W2PtNi (Pmmm)
functional: EAM (force field)
remark: without LO-TO splitting
highest Γ-point phonon frequency: 213 cm-1

ordered NaSbTe0.5Se1.5 (Pm), biaxial ε∥ = -3%, (001) plane
functional: PBEsol
remark: without LO-TO splitting
highest Γ-point phonon frequency: 200 cm-1